According to transition-state theory on rev-vdW-DF2//r2SCAN+rVV10 (no better than guessing on published processes), the initial uptake of bis(ethylcyclopentadienyl)ruthenium after the inhibitor 3-hexyne (100 Pa; a full layer wherever it stays) on bare ruthenium(0001) versus amorphous Ta₂O₅, OH coverage 4.7 nm⁻² (P_prec = 10 Pa) (remark: this method missed its lab check on sticking probabilities; first steps on ideal surfaces, not a film's selectivity; one patch of a glass that a learned potential made; the slab has a lower form; this approach missed its lab check on selectivity; uptake on Ru(0001) is rough) has a log10 of the uptake rate on Ru(0001) over that on Ta2O5 (150 °C) of -8.8, a log10 of the uptake rate on Ru(0001) over that on Ta2O5 (250 °C) of -7.3 and a log10 of the uptake rate on Ru(0001) over that on Ta2O5 (350 °C) of -6.0.